{"compound": "CoTaSe5", "space_group": "No. 63", "system": "under uniaxial strain of +2.25% in the [100] direction", "method": "r²SCAN+rVV10", "longest Se–X distance (X = first-shell neighbor) [Å]": 2.657, "strain averaged over the two transverse directions [%]": -0.716}
{"compound": "Zn4Sc3Si4", "space_group": "No. 71", "method": "DFT (r2SCAN)", "volume per atom [Å^3/atom]": 16}
{"compound": "InCdAg6", "space_group": "No. 123", "method": "hybrid DFT (HSE06)", "remark": "doubtful: the cells may differ in a second way, such as a distortion that only some of them made, so their differences needn't come from the stated change", "mean density of states in a window of roughly ±0.2 eV centred on EF [states/eV per atom]": 0.260}
{"compound": "FeCo3Ge", "space_group": "Cmcm", "system": "at 6 GPa", "method": "SevenNet-l3i5 (machine-learned potential)", "volume per atom [Å^3/atom]": 11}